{"compound": "a Ga vacancy near the interface of HfO2 on GaAs(110)", "system": "7.1 Å into the GaAs from interface 2, the lower (110) face of GaAs against HfO2, at a site bonded to 4 As", "method": "HSE06", "remark": "one site in one model; one charge is only metastable; the defect moves or rebonds away from this site; this method missed its lab check; includes rebonding", "vertical charge transition level above the GaAs VBM (charge +2 → +1) [eV]": 0.64, "lattice relaxation energy following the vertical +2 → +1 transition [eV]": 0.89, "mass-weighted atomic displacement on charge capture or emission, ΔQ (+2/+1) [amu^½ Å]": 29.7}